r2SCANh predicts that tetragonal SrLaAlO4 [I4mm] has a theoretical minimum direct band gap of 4.58 eV, a volumetric mass density of 5.98 g/cm3 and an energy relative to competing phases of -9 meV/atom. When SrLaAlO4 (tetragonal, I4/mmm) is measured, the density is 5.93 g/cm³.
r2SCAN predicts that orthorhombic Ba5PdInPb [Fmmm] has a volumetric mass density of 5.57 g/cm3, an energy relative to competing phases of 32 meV/atom, an E_coh of 3.00 eV atom⁻¹ and a DOS at EF of 0.68 per eV per atom.
HSEsol gives monoclinic NaAgBr4 [P2_1/c] a formation enthalpy of -0.6 eV atom⁻¹.
HSEsol gives triclinic TlBi2Br7 [P-1] a theoretical bandgap of 3.4 eV.
r2SCAN+U predicts that rhombohedral Cs3Mo2Cl9 [R3m] has a formation enthalpy of -1.8 eV atom⁻¹.
HSE06 predicts that tetragonal LiPrS2 [I4_1/amd] (remark: 4f levels left out) has a theoretical minimum direct band gap of 2.74 eV.
optB86b-vdW predicts that monoclinic Cd(NH3)I2 [Cm] has a theoretical offset of the lowest direct gap above the band gap Eg in a free-standing single layer of 0.02 eV, a monolayer ionization potential of 5.36 eV, a vacuum level offset ΔE_vac between the two sides of an isolated layer of 2.89 eV, a theoretical band gap increase from bulk to freestanding monolayer of -0.12 eV and a net magnetic moment per unit area of a freestanding monolayer of 0 μB per nm².
r2SCAN+rVV10 predicts that trigonal Mg2CdSb2 [P-3m1] has a total magnetic moment per atom of 0.0 Bohr magnetons per atom.
r2SCAN+U gives La4Co2O9 [C2] a cell volume per atom of 13 A^3/atom.
HSE06 gives orthorhombic MnSe2 [Pnnm] a theoretical minimum direct band gap of 0.68 eV.
r2SCAN+rVV10 gives rhombohedral Al3RhO6 [R3] a cell volume per atom of 9 A^3/atom.
r2SCAN gives tetragonal TiCuAs [P4/nmm] a formation enthalpy of -0.6 eV atom⁻¹.
r2SCAN gives rhombohedral Fe4NiAl8 [R-3m] a formation enthalpy of -0.2 eV atom⁻¹.
r2SCAN+rVV10 gives TaVO4 [Pnc2] a conduction band edge spin splitting of 1.06 eV.
HSE06 gives monoclinic CaB2O4 [C2/c] a theoretical bandgap of 7.2 eV.
HSE06 predicts that orthorhombic CsRbKTe3 [Amm2] has a theoretical minimum direct band gap of 1.65 eV.
r2SCAN+rVV10 gives trigonal GeSbI2 [P-3m1] a total magnetic moment per atom of 0.0 Bohr magnetons per atom.
r2SCAN predicts that rhombohedral MnVReO7 [R3] has a formation enthalpy of -2.0 eV atom⁻¹.
r2SCAN gives trigonal KLa2Pt3As3 [P3m1] a formation enthalpy of -1.2 eV atom⁻¹.
r2SCAN predicts that monoclinic PtRhO4 [P2_1/c] has a formation enthalpy of -0.8 eV atom⁻¹.
r2SCAN gives rhombohedral SrHfAs2 [R-3m] a volumetric mass density of 7.01 g/cm3, an energy relative to competing phases of -107 meV/atom, an E_coh of 4.80 eV atom⁻¹ and a DOS at EF of 0.10 per eV per atom.
r2SCAN gives K3VO(CO3)(O2)2 [Cm] a first-step weight loss due to O2 release of 10.4 %.
PBE predicts that trigonal Fe2Cr5S8 [P-3m1] has a maximum atomic magnetic moment μ_max of 2.62 Bohr magnetons, a saturation magnetic polarisation Js of 0.43 T and a magnitude of the spin polarization at the Fermi level of 57 %.
r2SCAN+rVV10 gives MnScSb2O6 [P1] a volumetric mass density of 4.74 g/cm3, an energy relative to competing phases of 70 meV/atom and an E_coh of 5.22 eV atom⁻¹.